formula  symmetry  theory  ΔHf [eV per atom]
TiAuZn2  #225  PET-OMAD-S (machine-learned potential)  -0.29
BaMgAg2In  I-4m2  DFT-r2SCAN  -0.30
Pd4Si  P4/nbm  PET-OMAD-S (machine-learned potential)  -0.49
LaAg2AlIn  #123  DFT-PBEsol  -0.34